First-principles data

* (0001)-oriented α-Al2O3 with its surface hydroxylated to 15.3 bridging OH per nm², C atom (in a molecule with no bond to the surface; bonded to O and 2 C; one of 2 alike) of intact adsorbed 2,2,6,6-tetramethyl-3,5-heptanedione (enol), θ = 0.73 nm⁻²: r2SCAN on r2SCAN+rVV10 geometries ground-state q_Bader(C) 0.86 e, spread of the C 1s initial-state shifts across like atoms (highest minus lowest) 0.11 eV